Calculated properties

Calculations on the gas-phase dissociative ionization e⁻ + NHiPr → MeCH=NH⁺ + CH3 + 2 e⁻ (parent molecule: isopropylaminyl radical) with r2SCAN-D4//ωB97X-D3(BJ) (remark: not checked against measurements) yield a thermodynamic threshold (T = 0 K) of 9.86 eV.

Calculations on the ionizing electron collision that splits a free AsN molecule to give N + As⁺ + 2e (parent molecule: arsenic mononitride) with ωB97M-V//ωB97X-D3(BJ) (remark: an atom's spin-orbit lowering may be too small) yield a thermodynamic threshold (T = 0 K) of 14.27 eV.

Calculations on dissociative electron ionisation of an isolated ZnFCl molecule into ZnCl⁺, atomic fluorine and 2 outgoing electrons with r2SCAN-D4//ωB97X-D3(BJ) (remark: not checked against measurements) yield a thermodynamic threshold (T = 0 K) of 14.25 eV.

Calculations on the gas-phase electron-impact dissociative ionization MoClBr$_4$ + e⁻ → Cl⁺ + MoBr$_4$ + 2e⁻ with CCSD(T)//ωB97X-D3(BJ) (remark: not checked against measurements; some of this molecule's thresholds have a large triples correction) yield a thermodynamic threshold (T = 0 K) of 14.75 eV.

With B2GP-PLYP-D3(BJ)//ωB97X-D3(BJ), we obtain for the gas-phase dissociative ionization e⁻ + MoCl3(NMe2) → MoCl2(NMe2)⁺ + Cl + 2 e⁻ (remark: not checked against measurements; spin-contaminated) a thermodynamic threshold (T = 0 K) of 11.18 eV.

With r2SCAN-D4//ωB97X-D3(BJ), we obtain for the ionizing electron–Al(CF$_3$)Cl collision in the gas phase that yields the AlCl cation, a neutral CF$_3$ fragment and 2 free electrons (remark: not checked against measurements) a thermodynamic threshold (T = 0 K) of 10.38 eV.

With ωB97M-V//ωB97X-D3(BJ), we obtain for the gas-phase dissociative electron attachment e⁻ + RuCp(allyl)(CO) → Ru(allyl)(CO)⁻ + Cp (remark: not checked against measurements; a ground state's spin is unsure) a thermodynamic threshold (T = 0 K) of 3.46 eV.

With ωB97M-V//ωB97X-D3(BJ), we obtain for the dipolar dissociation (DD) channel e⁻ + GeOCl$_2$ → O⁻ + [GeCl$_2$]⁺ + e⁻ (gas phase) (remark: not checked against measurements; unsure, as CCSD(T) disagrees) a thermodynamic threshold (T = 0 K) of 11.81 eV.